DFT-PBE predicts that MnPtNi2 (space group Pmm2) has a volume of 12.9 Å³/atom.

DFT-PBE gives Nb3MoSi4 (space group Pm) a density of 6.622 g/cm³, a mean distance to the nearest neighbour of 2.533 Å, a lattice constant a of 4.949 Å, a lattice constant b of 3.942 Å, a lattice constant c of 6.260 Å and a β of the conventional cell of 90.76 °.

DFT-r2SCAN predicts that VW4C5 (space group P-6m2) has a density of states within about 0.2 eV of the Fermi level of 0.290 states/eV per atom.

SCAN predicts that PbMgS2 (space group R3m) (at 6 GPa) has a calculated band gap of 1.12 eV.

PBE0@PBE gives Cd3MgSn2O8 (space group Pm) a calculated smallest direct gap of 3.153 eV.

DFT-PBEsol gives CdCoO3 (space group P4/mmm) (initial structure: P4/mbm) a formation energy of -0.77 eV/atom.

DFT-PBE predicts that Rb2CrF6 (space group Fm-3m) ((001)-plane biaxial strain: +1%) has a spin polarisation near the Fermi level of 100 %, a largest spin moment on one atom of 1.877 μB, an energy relative to the unstrained cell of 0.400 meV/atom and a mean in-plane stress, positive in tension of 0.316 GPa.

PBE+D3(BJ) gives Ga3B3N5As (space group P3m1) ((0001)-plane biaxial strain: -2.4%) a strain normal to the (0001) plane of 0.157 %.